First-principles data

Q: What does SevenNet-0 (machine-learned potential) give for Pb<sub>2</sub>TiBiO<sub>6</sub> [Fm-3m]?
A: The E<sub>f</sub> is -1.61 eV per atom.

Q: What does PET-OMAD-S+D3(BJ) (machine-learned potential) give for Ca<sub>4</sub>AsI<sub>5</sub> [I4/mmm]?
A: The E<sub>f</sub> is -1.73 eV per atom.

Task: estimate the GGA-PBE result for BaPbTi<sub>2</sub>O<sub>6</sub> [Amm2] (remark: doubtful: it includes the strain energy of another functional's geometry).
Answer: E<sub>f</sub> -2.66 eV per atom

Q: What does PET-MAD-S 1.6 (machine-learned potential) give for HfMoNb<sub>2</sub>N<sub>4</sub> [Pmm2]?
A: The E<sub>f</sub> is -1.26 eV per atom.

Task: estimate the PET-MAD-S 1.6 (machine-learned potential) result for InAl3B2N6 [P3m1].
Answer: E<sub>f</sub> -0.85 eV per atom

Q: What does r²SCAN give for Ta<sub>4</sub>Si<sub>3</sub> [R3m] (remark: doubtful: it includes the strain energy of another functional's geometry)?
A: The E<sub>f</sub> is 0.08 eV per atom.

Task: estimate the rev-vdW-DF2 result for Mg₃SSeTe [P3m1, #156] (remark: doubtful: it includes the strain energy of another functional's geometry).
Answer: E<sub>f</sub> -1.13 eV per atom

Q: What does r²SCAN give for Zn<sub>3</sub>InScO<sub>6</sub> [R3m]?
A: The E<sub>f</sub> is -2.12 eV per atom.

Task: estimate the SevenNet-0 (machine-learned potential) result for ordered NiGe<sub>0.25</sub>Si<sub>0.75</sub> [Pm].
Answer: E<sub>f</sub> -0.45 eV per atom

Q: What does GGA-PBE give for HfNb<sub>2</sub>Fe<sub>3</sub>Ga<sub>6</sub> [Immm]?
A: The E<sub>f</sub> is -0.32 eV per atom.

Q: What does SevenNet-0 (machine-learned potential) give for NbMo<sub>2</sub>CN<sub>2</sub> [P3m1]?
A: The E<sub>f</sub> is -0.39 eV per atom.

Q: What does r²SCAN give for FeTeO<sub>4</sub> [Cmmm] (remark: not the ground state; doubtful: it includes the strain energy of another functional's geometry)?
A: The E<sub>f</sub> is -1.19 eV per atom.